Computed values

1T-TiSe<sub>2</sub> | PBE+D3(BJ) | E<sub>form</sub> -1.1 eV atom⁻¹
orthorhombic InSb (No. 63), neutral Sb vacancy (next to 6 In), cell size N<sub>atoms</sub> = 24 | PBE | average DOS within approximately ±0.4 eV of the Fermi level 0.443 states/eV per atom
alpha-TiCl3 (R-3), sheet, 2 layers | r2SCAN+D3(BJ) | largest local magnetic moment (spin contribution) 0.880 μB
RhRu2 (P-3m1) | LDA | E<sub>form</sub> 0.1 eV atom⁻¹
monoclinic ZrHf<sub>2</sub>Se<sub>4</sub>Te<sub>2</sub> (No. 12) | PBE+D3(BJ) | average DOS within approximately ±0.2 eV of the Fermi level 0.175 states/eV per atom
TiFe (Pm-3m), neutral Fe vacancy, 32-atom cell, Ti-rich | PBE | formation energy E<sub>f</sub> 0.8 eV
Ti2CGa MAX phase (P63/mmc), Pb substituting for Ga, 25% Pb | r2SCAN | cell parameter a 3.111 Å | unit-cell edge length c 13.48 Å | average distance from the impurity site to the 12 nearest atoms 3.065 Å | per-atom volume change ΔV/V<sub>0</sub> 3.544 %
tetragonal Au<sub>4</sub>Ti (No. 87), (0 0 1) face, 7.9 Å thin film | PBEsol | work function φ 4.6 eV
orthorhombic Ni<sub>2</sub>SiGe (No. 26), (0 1 0) face, 11.3 Å thin film | r2SCAN+rVV10 | work function φ 4.4 eV
Cu<sub>5</sub>Ni, (010) film, ≈11 Å thick, Cu → Au substitution at the outermost Cu sites | PBEsol | computed energy gap 0.0 eV
rhombohedral Ta<sub>12</sub>TiZr (No. 148) | EAM (force field) | bulk modulus 177 GPa
cubic Re<sub>2</sub>MoTi (No. 225) | PBEsol (remark: doubtful: it includes the strain energy of another functional's geometry) | E<sub>form</sub> -0.3 eV atom⁻¹
monoclinic NbP<sub>2</sub> (No. 12), (1 0 0) face, 11.6 Å thin film | r2SCAN | ⟨d<sub>NN</sub>⟩ 2.407 Å | film thickness (nucleus to nucleus) 10.02 Å | shortest interatomic distance 2.166 Å
rhombohedral Ni<sub>2</sub>O<sub>3</sub> (No. 167) | SevenNet-0 (machine-learned potential) (remark: without LO-TO splitting) | highest-frequency Γ mode without LO–TO splitting 356 cm-1
wolframite-type ScTaO4 (P2/c), (010) surface, 11.3 Å film | r2SCAN | E<sub>vac</sub> − E<sub>VBM</sub> 7.3 eV
tetragonal PdCoGeSi (No. 99), (1 1 0) face, 4.6 Å thin film | PBE | average DOS within approximately ±0.2 eV of the Fermi level 0.857 states/eV per atom